Q: What does r2SCAN+D3(BJ)-ATM give for hexagonal MoS$_2$Se$_2$W in #187 ([1$\bar{1}$00] axis strained uniaxially by -0.75%)?
A: The CBM effective mass is 0.42 m_0.

Q: What does DFT (PBE) give for ZnSc2O4 in Fd-3m?
A: The CBM effective mass is 0.42 m_0.

Q: What does DFT-LDA give for tetragonal AlF$_4$K in #119?
A: The CBM effective mass is 0.58 m_0.

Q: What does PBE+D3(BJ) give for 2H-SSeW (-2% (0001) biaxial strain)?
A: The CBM effective mass is 0.42 m_0.

Q: What does DFT (PBEsol) give for monoclinic InN$_8$Sc$_3$Y$_4$ in #10 ([001] axis strained uniaxially by -2%) (remark: doubtful: the gap is so narrow that the bands may be inverted)?
A: The CBM effective mass is 0.22 m_0.

Task: estimate the GLLB-SC result for In4SeS3 in P-3m1 (+2% biaxial strain in the (0001) plane).
Answer: CBM effective mass 0.15 m_0

Task: estimate the DFT (PBEsol) result for chalcopyrite LiInS2 in I-42d.
Answer: CBM effective mass 0.30 m_0

Q: What does DFT (PBEsol) give for trigonal AlGa$_5$P$_6$ in #156?
A: The CBM effective mass is 0.31 m_0.

Q: What does PBE+D4 give for monoclinic Mg$_3$O$_5$Zn$_2$ in #12 (+1.6% biaxial strain in (001), no Poisson relaxation)?
A: The CBM effective mass is 0.26 m_0.

Task: estimate the GFN1-xTB (tight binding) result for a freestanding sheet of S$_5$Se$_3$Zr$_4$ (ε$_{biax}$ = +0.8% in plane) (remark: doubtful).
Answer: CBM effective mass 1.30 m_0

Q: What does DFT (PBEsol) give for rhombohedral AlO$_6$ScY$_2$ in #148?
A: The CBM effective mass is 0.83 m_0.

Q: What does DFT (PBE) give for tetragonal Ba$_2$O$_6$SnZr in #123?
A: The CBM effective mass is 0.30 m_0.

Task: estimate the DFT (PBEsol) result for Mg2Cd2Te3Se in C2 (-1% biaxial strain in the (001) plane).
Answer: CBM effective mass 0.13 m_0

Q: What does WC give for orthorhombic Cl$_2$OSr$_2$ in #65?
A: The CBM effective mass is 0.63 m_0.

Task: estimate the DFT (PBE) result for Sc2InAlN4 in R-3m.
Answer: CBM effective mass 0.51 m_0

Q: What does TPSS give for hexagonal K$_3$P in #194?
A: The CBM effective mass is 0.12 m_0.

Task: estimate the DFT (PBE) result for monoclinic AlBN$_4$Y$_2$ in #8.
Answer: CBM effective mass 0.36 m_0

Q: What does r2SCAN+D3(BJ) give for a freestanding sheet of Bi$_2$InSbSe$_6$?
A: The CBM effective mass is 0.19 m_0.

Task: estimate the DFT (PBEsol) result for orthorhombic NbO$_{10}$Ta$_3$ in #38 ([100] axis strained uniaxially by +1%).
Answer: CBM effective mass 0.83 m_0

Q: What does r2SCAN meta-GGA give for trigonal HgS$_4$Zn$_3$ in #156 (strained +3.38% in shear between [1$\bar{1}$00] and [11$\bar{2}$0])?
A: The CBM effective mass is 0.17 m_0.

Task: estimate the r2SCAN meta-GGA result for trigonal MgNi$_2$O$_3$ in #164 (remark: doubtful).
Answer: CBM effective mass 1.42 m_0

Task: estimate the SCAN result for cubic O$_4$SiTi in #216.
Answer: CBM effective mass 3.92 m_0

Q: What does DFT (PBEsol) give for SrSnO3 in Cmmm (on the lattice of SrTiO3)?
A: The CBM effective mass is 0.25 m_0.

Task: estimate the DFT-LDA result for monoclinic GaNbO$_4$ in #12.
Answer: CBM effective mass 1.57 m_0

Task: estimate the DFT (PBEsol) result for SnO2 in P6422.
Answer: CBM effective mass 0.36 m_0
Experimentally, SnO2 (P42/mnm) has an electron mass of 0.3 m_e (density-of-states).

Q: What does DFT-LDA give for monoclinic Ga$_3$InN$_4$ in #6 ([010] axis strained uniaxially by -1%)?
A: The CBM effective mass is 0.10 m_0.

Q: What does DFT (PBE) give for hexagonal Cl$_2$KPPb$_2$ in #187?
A: The CBM effective mass is 0.59 m_0.

Q: What does DFT (PBEsol) give for Te2SnO6 in P21/c (remark: doubtful)?
A: The CBM effective mass is 1.40 m_0.

Q: What does DFT (PBE) give for tetragonal HfSe$_8$Zr$_3$ in #115?
A: The CBM effective mass is 0.52 m_0.

Task: estimate the DFT (PBE) result for Ba2SnTiO6 in P4/mmm.
Answer: CBM effective mass 0.29 m_0

Task: estimate the DFT (PBEsol) result for monoclinic AlB$_2$In$_3$N$_6$ in #8 (under an applied pressure of 5 GPa).
Answer: CBM effective mass 0.23 m_0

Q: What does DFT-LDA give for orthorhombic Ge$_3$PbS$_2$Se$_2$ in #44?
A: The CBM effective mass is 0.63 m_0.